[r2SCAN+D3(BJ)] Re2Mo2S7Se [P3m1], pressure: 0.5 GPa: cell volume per atom = 18 A^3/atom
[r2SCAN meta-GGA] Cu2CeLa3O8 [Amm2]: cell volume per atom = 14 A^3/atom
[rev-vdW-DF2] InB3N2P2 [Pmm2], (010) biaxial strain, ε = +3%: cell volume per atom = 15 A^3/atom
[GGA-PBEsol] InGa2 [I4/mmm], +3% biaxial strain in the (001) plane (remark: doubtful: the k-mesh, or the interpolation on it, may be too coarse): cell volume per atom = 21 A^3/atom